First-principles data

ordered Sn<sub>0.5</sub>Ge<sub>0.5</sub>Sb<sub>2</sub>Te<sub>4</sub> (Pm) by rVV10 => formation energy per atom -0.1 eV/atom
Nb<sub>12</sub>AlSi<sub>5</sub>C<sub>6</sub> (P-62m) by vdW-DF-C09 (remark: doubtful: it includes the strain energy of another functional's geometry) => formation energy per atom -0.6 eV/atom
ordered Al<sub>0.75</sub>Ga<sub>0.25</sub>Sb (P-43m) by DFT (LDA) => formation energy per atom -0.1 eV/atom
Ta<sub>3</sub>Nb<sub>2</sub>Pt intermetallic (Cmmm) by MACE-MPA-0 (machine-learned potential) => formation energy per atom -0.3 eV/atom
Sc<sub>4</sub>Cu<sub>4</sub>Al<sub>4</sub>InSn<sub>3</sub> (Immm) by DFT-HSE06 => formation energy per atom -0.4 eV/atom
Mg<sub>3</sub>La<sub>2</sub>YAg<sub>3</sub> intermetallic (Amm2) by DFT-PBEsol => formation energy per atom -0.3 eV/atom
1T-niobium ditelluride, 2D slab, 1 monolayer by DFT (LDA) => formation energy per atom -0.4 eV/atom
zirconium titanium telluride (ZrTi<sub>2</sub>Te<sub>6</sub>) (P-31m) by DFT (LDA) (remark: doubtful: it includes the strain energy of another functional's geometry) => formation energy per atom -0.7 eV/atom
Hg<sub>3</sub>STe<sub>2</sub> (Cmc2<sub>1</sub>) by r²SCAN+SOC (remark: doubtful: it includes the strain energy of another functional's geometry) => formation energy per atom -0.2 eV/atom
willemite-type zinc germanate by optB88-vdW (remark: doubtful: it includes the strain energy of another functional's geometry) => formation energy per atom -1.7 eV/atom
AgCuNiSn intermetallic (P2<sub>1</sub>/m) by DFT-r2SCAN => formation energy per atom 0.0 eV/atom
high tridymite (silicon dioxide) by DFT-PBEsol => formation energy per atom -2.9 eV/atom [measured: SiO2 (low-temperature quartz, P3121): formation enthalpy -3.149 eV/atom (298 K)]
Ni3Cu4 (R3m) by r²SCAN+rVV10 (remark: doubtful: it includes the strain energy of another functional's geometry) => formation energy per atom 0.0 eV/atom
PtAu15 (P-6m2) by r²SCAN-L (remark: doubtful: it includes the strain energy of another functional's geometry) => formation energy per atom 0.0 eV/atom
ordered Cs<sub>0.5</sub>K<sub>0.125</sub>Rb<sub>0.375</sub>CdSb<sub>0.5</sub>As<sub>0.5</sub> (P1) by MACE-MPA-0 (machine-learned potential) => formation energy per atom -0.4 eV/atom
Bi7SbS12 (Pm) by TPSS (remark: doubtful: it includes the strain energy of another functional's geometry) => formation energy per atom -0.4 eV/atom
Nb<sub>2</sub>Mn<sub>3</sub>Al intermetallic (P6<sub>3</sub>/mmc) by DFT-HSE06 (remark: doubtful: it includes the strain energy of another functional's geometry) => formation energy per atom 0.4 eV/atom
SnPtS<sub>2</sub>Se<sub>2</sub> (C2) by DFT-HSE06 => formation energy per atom -0.2 eV/atom
calcium bismuth oxide (CaBiO<sub>3</sub>) (P2<sub>1</sub>/c) by r²SCAN+D3(BJ) => formation energy per atom -2.1 eV/atom
CuAu2Te4 (C2/m) by PET-OMAD-S (machine-learned potential) => formation energy per atom 0.0 eV/atom
YAlO<sub>2</sub>S (P4mm) by MACE-MPA-0 (machine-learned potential) => formation energy per atom -2.9 eV/atom
Pt<sub>5</sub>Cu<sub>4</sub> intermetallic (I4/mmm) by MS-B86bl (remark: doubtful: it includes the strain energy of another functional's geometry) => formation energy per atom -0.1 eV/atom
MoNi3 (Pmmn) by AM05 (remark: doubtful: it includes the strain energy of another functional's geometry) => formation energy per atom -0.1 eV/atom
Sb<sub>3</sub>AsSe<sub>6</sub> (P2<sub>1</sub>/m), 2D slab, 1 monolayer by PET-OMat-S+D3(BJ) (machine-learned potential) => formation energy per atom -0.1 eV/atom
francium copper bromide (Fr<sub>4</sub>CuBr<sub>3</sub>) (Cmmm) by PET-MAD-S 1.6 (machine-learned potential) => formation energy per atom -1.3 eV/atom
ordered Cd<sub>0.2</sub>Hg<sub>0.8</sub>Se (I-4) by r²SCAN+D3(BJ) (remark: doubtful: it includes the strain energy of another functional's geometry) => formation energy per atom -0.3 eV/atom
La2Cu2AsP (C2/m) by PET-OMat-S (machine-learned potential) => formation energy per atom -1.0 eV/atom
TiTa<sub>4</sub>W<sub>5</sub> intermetallic (P4/mmm) by vdW-DF-cx (remark: doubtful: it includes the strain energy of another functional's geometry) => formation energy per atom -0.1 eV/atom
TaRuPt4 (F-43m) by DFT-HSE06 (remark: doubtful: it includes the strain energy of another functional's geometry) => formation energy per atom -0.1 eV/atom
orthorhombic TlO<sub>4</sub>Cl (Pnma) by DFT (LDA) (remark: doubtful: it includes the strain energy of another functional's geometry) => formation energy per atom -0.5 eV/atom [measured: formation enthalpy -138 kJ/mol, or -0.238 eV/atom (orthorhombic, 298 K)]
Ta<sub>4</sub>W<sub>4</sub>Mo<sub>3</sub> intermetallic (C2/m) by DFT-HSE06 (remark: doubtful: it includes the strain energy of another functional's geometry) => formation energy per atom -0.1 eV/atom
titanium platinum selenide (TiPtSe<sub>4</sub>) (C2/m), 2D slab, 1 monolayer by r²SCAN+rVV10+SOC (remark: doubtful: it includes the strain energy of another functional's geometry) => formation energy per atom -0.7 eV/atom